DFT results

When C4H2S4 in P1 is calculated with rev-vdW-DF2, the net spin moment is 0.0 μ_B/atom.

When ScWB4 in Pmmm is calculated with DFT (r2SCAN), the net spin moment is 0.0 μ_B/atom.